Simulation summary

GW (G₀W₀@PBE) run on LiF2H in R-3m, under biaxial strain of +2% in the (0001) plane finished: computed minimum direct band gap = 12.28 eV
B3LYP run on TiSi3O8 in Cmmm finished: computed minimum direct band gap = 3.856 eV